crystal & space group & functional & result \\
\hline
Ca3Pd9AuB2 & P-3m1 & DFT-r2SCAN & plasma frequency 3.52 eV; rms electron group velocity at E_F 5.57 ×10⁵ m/s; ρ_0λ product 23.0 ×10⁻¹⁶ Ω m²; plasma frequency along the direction where it is lowest 3.01 eV; maximum Drude plasma frequency 4.37 eV; ρλ product along the best axis 15.4 ×10⁻¹⁶ Ω m² \\
MgCoIrGa & F-43m & DFT-r2SCAN & enthalpy of formation -0.3 eV per atom \\
TiOsSi & Ima2 & DFT-r2SCAN & Ti 3d PDOS at E_F (states/eV/Ti atom) 0.39; Os 5d PDOS at E_F (states/eV/Os atom) 0.32; Si 3p PDOS at E_F (states/eV/Si atom) 0.072 \\
zircosulfate (Zr(SO4)2·4H2O) & - & r2SCAN+rVV10 & c-axis hole mass m_h,c 5.6 m_e; hole effective mass along b 6.6 m_e; effective hole mass parallel to a 7.5 m_e \\
Nb6IrSn & Pm-3 & DFT-r2SCAN & ε_2^inter(0.5 eV) 119; ε_2^inter(0.75 eV) 53; ε_2^inter(1 eV) 47; ε_2^inter(1.25 eV) 63; ε_2^inter(1.5 eV) 53; ε_2^inter(2 eV) 32 \\
FeBr3 (ferric bromide) & R-3 & r2SCAN+U+rVV10 & electron effective mass m* 5.80 m_e \\
Ca2CoNbO6 & P21/c & r2SCAN+U & unsigned quadrupole coupling constant (QCC) of Co 3.08 MHz; maximum cobalt nuclear quadrupole resonance (NQR) frequency 0.656 MHz; Nb-site V_zz -1.02 ×10²¹ V/m²; niobium electric field gradient (EFG) asymmetry parameter 0.46; unsigned quadrupole coupling constant (QCC) of Nb 7.93 MHz; maximum niobium nuclear quadrupole resonance (NQR) frequency 1.30 MHz \\
La2CuGe3 & P-6m2 & DFT-r2SCAN & occupation n_5d per La atom 2.1; occupied La 5d band center relative to the Fermi level -2.15 eV; occupation n_4f per La atom 0.2; occupied La 4f band center relative to the Fermi level -1.43 eV; occupation n_3d per Cu atom 9.7; occupied Cu 3d band center relative to the Fermi level -3.01 eV \\